Calculated properties

CaCoNi2Ga4 intermetallic (space group R-3m, #166) was studied in PBEsol, where its lowest zone-centre optic mode frequency (negative when imaginary) equals 89.11 cm-1.
MoPAs (space group Cmc2_1, #36) was studied in MACE-MPA-0 (machine-learned potential), where its lowest zone-centre optic mode frequency (negative when imaginary) equals 124.1 cm-1.
RuCo2CuAl4 intermetallic (space group I4/mmm, #139) was studied in PBEsol, where its lowest zone-centre optic mode frequency (negative when imaginary) equals 148.0 cm-1.
titanium copper silicide (Ti4CuSi4) (space group C2/m, #12) was studied in MACE-MPA-0 (machine-learned potential), where its lowest zone-centre optic mode frequency (negative when imaginary) equals 108.2 cm-1.
Nb5W4Al intermetallic (space group P4/mmm, #123) was studied in PET-MAD-S 1.6 (machine-learned potential), where its lowest zone-centre optic mode frequency (negative when imaginary) equals 45.13 cm-1.
In2Ga2PSb3 (space group R-3m, #166) was studied in PET-OMAD-S (machine-learned potential), where its lowest zone-centre optic mode frequency (negative when imaginary) equals 36.01 cm-1.
PtNiAl2 intermetallic (space group Fm-3m, #225) was studied in MACE-MPA-0 (machine-learned potential), where its lowest zone-centre optic mode frequency (negative when imaginary) equals 109.8 cm-1.
Within MACE-MPA-0 (machine-learned potential), Nb5Mn4Ru intermetallic (space group P4/mmm, #123) is found to have a lowest zone-centre optic mode frequency (negative when imaginary) of 54.41 cm-1.
CaFAt (space group P4/nmm, #129) was studied in PET-MAD-S 1.6+D3(BJ) (machine-learned potential), where its lowest zone-centre optic mode frequency (negative when imaginary) equals 40.06 cm-1.
Within PET-MAD-S 1.6 (machine-learned potential), mercury zinc telluride (HgZn2Te3) (space group I-4m2, #119) is found to have a lowest zone-centre optic mode frequency (negative when imaginary) of 32.58 cm-1.
Within PBEsol, WNi8 intermetallic (space group I4/mmm, #139) is found to have a lowest zone-centre optic mode frequency (negative when imaginary) of 152.1 cm-1.
Ca4GeS5 (space group I4, #79) was studied in PBEsol, where its lowest zone-centre optic mode frequency (negative when imaginary) equals 82.32 cm-1.